DFT results

Q: What does PBEsol give for InCrO₂ (R3̄m) (remark: without LO-TO splitting)?
A: The maximum zone-center phonon frequency (no LO-TO splitting) is 507 1/cm.

Q: What does PBEsol give for IrAuSn₄ (P4/mmm) (remark: without LO-TO splitting)?
A: The maximum zone-center phonon frequency (no LO-TO splitting) is 174 1/cm.

Q: What does PET-MAD-S 1.6 (machine-learned potential) give for tantalum diboride (TaB₂) (I4₁/amd) (remark: without LO-TO splitting)?
A: The maximum zone-center phonon frequency (no LO-TO splitting) is 815 1/cm.

Task: estimate the PBEsol result for NbReS2Te2 (Imm2) (remark: without LO-TO splitting).
Answer: maximum zone-center phonon frequency (no LO-TO splitting) 430 1/cm

Task: estimate the PBEsol result for ZnNbF6 (P312) (remark: without LO-TO splitting).
Answer: maximum zone-center phonon frequency (no LO-TO splitting) 595 1/cm

Task: estimate the PET-MAD-S 1.6+D3(BJ) (machine-learned potential) result for SrIn₂N₂ (P6₃/mmc) (remark: without LO-TO splitting).
Answer: maximum zone-center phonon frequency (no LO-TO splitting) 517 1/cm

Q: What does PBEsol give for WPt₄ (I4/m) (remark: without LO-TO splitting)?
A: The maximum zone-center phonon frequency (no LO-TO splitting) is 178 1/cm.

Task: estimate the PET-MAD-S 1.6 (machine-learned potential) result for GaAlNAs (Pmn2₁) (remark: without LO-TO splitting).
Answer: maximum zone-center phonon frequency (no LO-TO splitting) 622 1/cm

Q: What does PBEsol give for Mo₃Co₃Al₂ (R32) (remark: without LO-TO splitting)?
A: The maximum zone-center phonon frequency (no LO-TO splitting) is 337 1/cm.

Q: What does PET-OMat-S (machine-learned potential) give for Ti2Cu3Si (P63/mmc) (remark: without LO-TO splitting)?
A: The maximum zone-center phonon frequency (no LO-TO splitting) is 398 1/cm.

Q: What does EAM (force field) give for CoCu₂Al₄ (R3̄m) (remark: doubtful: it relaxed to a cell whose proportions differ from the given one's by over 8%; without LO-TO splitting)?
A: The maximum zone-center phonon frequency (no LO-TO splitting) is 292 1/cm.

Task: estimate the LDA result for CsH₂I (Pmmn) (remark: without LO-TO splitting).
Answer: maximum zone-center phonon frequency (no LO-TO splitting) 4000 1/cm

Task: estimate the PET-OMat-S (machine-learned potential) result for Fe₂PtPd (P4/mmm) (remark: without LO-TO splitting).
Answer: maximum zone-center phonon frequency (no LO-TO splitting) 287 1/cm

Task: estimate the PET-MAD-S 1.6+D3(BJ) (machine-learned potential) result for Ga₂Al₅N₇ (C2/m) (remark: without LO-TO splitting).
Answer: maximum zone-center phonon frequency (no LO-TO splitting) 747 1/cm

Task: estimate the SevenNet-0 (machine-learned potential) result for Sr5O4 (I4/m) (remark: without LO-TO splitting).
Answer: maximum zone-center phonon frequency (no LO-TO splitting) 272 1/cm

Task: estimate the MACE-MPA-0 (machine-learned potential) result for SrMgZn₂ (R3̄m) (remark: without LO-TO splitting).
Answer: maximum zone-center phonon frequency (no LO-TO splitting) 241 1/cm